neptunium monoantimonide (NpSb) [Fm-3m] by r2SCAN+rVV10 => mean Bader charge (Np) 1.48 e, mean Bader charge (Sb) -1.48 e
Cs2Zn3SiAs4 [C222] by r2SCAN+rVV10 => mean Bader charge (Cs) 0.75 e, mean Bader charge (Zn) 0.55 e, mean Bader charge (Si) 0.99 e, mean Bader charge (As) -1.04 e
HoPaN2Se [I4mm] by DFT-r2SCAN => mean Bader charge (Ho) 1.96 e, mean Bader charge (Pa) 2.50 e, mean Bader charge (N) -1.59 e, mean Bader charge (Se) -1.28 e
RbAgSnTe3 [P21/m] by r2SCAN+rVV10 => mean Bader charge (Rb) 0.79 e, mean Bader charge (Ag) 0.08 e, mean Bader charge (Sn) 0.92 e, mean Bader charge (Te) -0.60 e
CoFeSe4 [P21/c] by DFT-r2SCAN => mean Bader charge (Co) 0.57 e, mean Bader charge (Fe) 0.64 e, mean Bader charge (Se) -0.30 e
Ca4Al2Sn5 [P2/m] by DFT-r2SCAN => mean Bader charge (Ca) 1.39 e, mean Bader charge (Sn) -1.18 e
stannite-type copper cadmium tin selenide by DFT-r2SCAN => mean Bader charge (Cu) 0.42 e, mean Bader charge (Cd) 0.79 e, mean Bader charge (Sn) 1.21 e, mean Bader charge (Se) -0.71 e
La6O8Se [R-3] by DFT-r2SCAN => mean Bader charge (La) 2.06 e, mean Bader charge (O) -1.39 e, mean Bader charge (Se) -1.28 e
Li4FePo3O12 [P2] by DFT-r2SCAN => mean Bader charge (Li) 0.91 e, mean Bader charge (Fe) 1.89 e, mean Bader charge (Po) 2.86 e, mean Bader charge (O) -1.18 e
Mg3MoN4 [C2/m] by DFT-r2SCAN => mean Bader charge (Mg) 1.72 e, mean Bader charge (Mo) 2.26 e, mean Bader charge (N) -1.85 e
CrZn7 [Fm-3m] by DFT-r2SCAN => mean Bader charge (Cr) 0.55 e, mean Bader charge (Zn) -0.08 e
C14H14Cu2I2N4 [P-1] by r2SCAN+rVV10 => mean Bader charge (Cu) 0.62 e, mean Bader charge (C) 0.29 e, mean Bader charge (N) -1.30 e, mean Bader charge (H) 0.08 e, mean Bader charge (I) -0.58 e
ordered AgIn0.5Al0.5 [C2/m] by DFT-r2SCAN => mean Bader charge (Ag) -0.48 e, mean Bader charge (In) 0.13 e, mean Bader charge (Al) 0.83 e
Sr2Cu2TeO6Br2 [P21/c] by r2SCAN+U => mean Bader charge (Sr) 1.66 e, mean Bader charge (Cu) 1.18 e, mean Bader charge (Te) 3.39 e, mean Bader charge (Br) -0.79 e, mean Bader charge (O) -1.25 e
Sc2Rh2Ga3 [C2/m] by DFT-r2SCAN => mean Bader charge (Sc) 1.59 e, mean Bader charge (Rh) -1.44 e, mean Bader charge (Ga) -0.10 e
Ca8Pd2Ga [Cm] by DFT-r2SCAN => mean Bader charge (Ca) 1.14 e, mean Bader charge (Pd) -3.15 e, mean Bader charge (Ga) -2.84 e
BaMo2O2(P2O7)2 [P21/c] by r2SCAN+U => mean Bader charge (Ba) 1.75 e, mean Bader charge (Mo) 2.68 e, mean Bader charge (P) 3.89 e, mean Bader charge (O) -1.42 e
Pt5GeSb [P4/mmm] by DFT-r2SCAN => mean Bader charge (Pt) -0.37 e, mean Bader charge (Ge) 0.86 e, mean Bader charge (Sb) 1.01 e
Ba8Pd5Pt [I-4] by DFT-r2SCAN => mean Bader charge (Ba) 1.12 e, mean Bader charge (Pd) -1.46 e, mean Bader charge (Pt) -1.65 e
Sr7Ru4O19 [C2/m] by DFT-r2SCAN => mean Bader charge (Sr) 1.65 e, mean Bader charge (Ru) 2.22 e, mean Bader charge (O) -1.07 e
YCu2Ga [P63/mmc] by DFT-r2SCAN => mean Bader charge (Y) 1.68 e, mean Bader charge (Cu) -0.70 e, mean Bader charge (Ga) -0.28 e
C20H22CuO4 [P-1] by r2SCAN+rVV10 => mean Bader charge (Cu) 1.19 e, mean Bader charge (H) 0.03 e, mean Bader charge (C) 0.14 e, mean Bader charge (O) -1.17 e
BaAg4Au8 [I4/mmm] by DFT-r2SCAN => mean Bader charge (Ba) 1.39 e, mean Bader charge (Ag) 0.17 e, mean Bader charge (Au) -0.26 e
Mg8IrGa2 [C2/m] by DFT-r2SCAN => mean Bader charge (Mg) 1.45 e, mean Bader charge (Ir) -5.30 e, mean Bader charge (Ga) -3.16 e
ordered Ba0.25Sr0.75Al2 [P3m1] by DFT-r2SCAN => mean Bader charge (Ba) 0.95 e, mean Bader charge (Sr) 1.23 e, mean Bader charge (Al) -0.58 e
Ti3AgN [Pm-3m] by DFT-r2SCAN => mean Bader charge (Ti) 1.35 e, mean Bader charge (Ag) -1.97 e, mean Bader charge (N) -2.07 e
Y3Pt2Ge4 [C2/m] by DFT-r2SCAN => mean Bader charge (Y) 1.80 e, mean Bader charge (Pt) -1.57 e, mean Bader charge (Ge) -0.57 e
C14H2F10N2O2 [P21/c] by r2SCAN+rVV10 => mean Bader charge (C) 0.76 e, mean Bader charge (H) 0.54 e, mean Bader charge (O) -1.22 e, mean Bader charge (N) -1.32 e, mean Bader charge (F) -0.66 e
TmMgSn [I4/mmm] by DFT-r2SCAN => mean Bader charge (Tm) 1.45 e, mean Bader charge (Mg) 1.21 e, mean Bader charge (Sn) -2.58 e
Mg4IrPt3 [P4/mmm] by DFT-r2SCAN => mean Bader charge (Mg) 1.63 e, mean Bader charge (Ir) -1.72 e, mean Bader charge (Pt) -1.60 e
Sr2IrAu3Sn4 [P-4m2] by DFT-r2SCAN => mean Bader charge (Sr) 1.46 e, mean Bader charge (Ir) -1.12 e, mean Bader charge (Au) -1.06 e, mean Bader charge (Sn) 0.34 e
Pt5CuZn6 [P2/m] by DFT-r2SCAN => mean Bader charge (Pt) -0.74 e, mean Bader charge (Cu) 0.12 e, mean Bader charge (Zn) 0.60 e